Simulation summary

At the r2SCAN+rVV10 level, the reaction As-As + HF → As-F + H-As of one molecule with one As-As bond in a-As2Se3 (at one 2.51 Å bond picked as typical, with the attacked As bonded to 2 Se and 1 As, and the leaving As to 2 Se and 1 As at angles of 94° and 101° to the bond, with the molecule beside it, before it reacts) (remark: a learned potential made the glass) shows an attacked-As Bader charge of 0.31 e, a net atomic charge of the leaving As from Bader analysis of 0.44 e, a net atomic charge of the molecule's F from Bader analysis of -0.80 e and a Bader charge on the transferred H atom of 0.68 e.